β-Si₃N₄ [P6₃/m, no. 176], interstitial silver, lowest formation energy configuration for each q
functional: HSE06
remark: the supercell may bias an open shell's anisotropy; not checked against measurements
thermodynamic transition level ε(0/-1) relative to the valence band maximum at a hydrostatic volumetric strain of -1.5%: 4.682 eV
thermodynamic transition level ε(0/-1) relative to the valence band maximum at a hydrostatic volumetric strain of +1.5%: 4.676 eV
(0/-1) charge transition level above the VBM at -2% biaxial strain in the (001) plane: 4.581 eV
(0/-1) charge transition level above the VBM at +2% biaxial strain in the (001) plane: 4.745 eV
thermodynamic transition level (0/-1) relative to the valence band maximum, uniaxial stress along [100] giving -1% strain, energetically preferred orientation: 4.622 eV
thermodynamic transition level (0/-1) relative to the valence band maximum, uniaxial stress along [100] giving +1% strain, energetically preferred orientation: 4.614 eV